PBEsol run on Al2BAs3 in P3m1, P substituting for As (next to 1 B), 1 in 12 finished: lattice parameter a = 3.790 Å, c-axis length = 9.460 Å, ⟨dNN⟩ at the dopant site = 1.971 Å, per-atom volume change ΔV/V0 = -1.083 %